methylated amorphous SiO$_2$ with 2.8 Si-CH$_3$/nm² and 1.4 OH/nm² (model of SiOCH), trimethoxy(phenyl)silane adsorbed, 1.45 nm² periodic slab model / transition-state theory on rev-vdW-DF2//r2SCAN+rVV10 (remark: not checked against measurements; one patch of a glass that a learned potential made; the slab may have a lower form) / Arrhenius activation energy of molecular desorption (250 °C) 0.93 eV / log10 of the rate constant of molecular desorption in s⁻¹ (150 °C) 8.5 / log10 of the rate constant of molecular desorption in s⁻¹ (250 °C) 10.7 / log10 of the rate constant of molecular desorption in s⁻¹ (350 °C) 12.1 / log10 of the rate constant of molecular desorption in s⁻¹ (450 °C) 13.1
amorphous Si$_3$N$_4$ with surface densities of 4.3 NH$_2$ and 4.3 NH per nm², (dimethylamino)trimethylsilane adsorbed, 1.16 nm² periodic slab model / transition-state theory on ωB97M-V//r2SCAN+rVV10 (remark: not checked against measurements; one patch of a glass that a learned potential made; the slab has a lower form) / Arrhenius activation energy of molecular desorption (250 °C) 0.67 eV / log10 of the rate constant of molecular desorption in s⁻¹ (150 °C) 9.7 / log10 of the rate constant of molecular desorption in s⁻¹ (250 °C) 11.3 / log10 of the rate constant of molecular desorption in s⁻¹ (350 °C) 12.3 / log10 of the rate constant of molecular desorption in s⁻¹ (450 °C) 13.0